Calculated properties

The (001) surface plane of Sn2Ni3Ag2 [#12] (film 10.0 angstroms in thickness) was studied in DFT-PBE, where its D(E) averaged from about 0.2 eV below to about 0.2 eV above EF equals 0.643 states/eV per atom.
PtMnSb [#216] was studied in DFT-PBE, where its D(E) averaged from about 0.2 eV below to about 0.2 eV above EF equals 0.265 states/eV per atom, its average electron speed at the Fermi level equals 7.799 10⁵ m/s, its spin polarisation in the vicinity of the Fermi level equals 81.22 % and its largest local spin magnetic moment μ_spin equals 3.805 μB. When it is measured, the ordered moment is 4.02 μB (half-Heusler, for Mn, spin moment only, XMCD sum rules).
Within LDA (VWN), Janus PtSSe [P3m1] (remark: doubtful) is found to have a D(E) averaged from about 0.2 eV below to about 0.2 eV above EF of 0.172 states/eV per atom.
Within DFT-PBE, the (001) surface plane of cubic NbC (film 8.9 angstroms in thickness) is found to have a D(E) averaged from about 0.2 eV below to about 0.2 eV above EF of 0.389 states/eV per atom.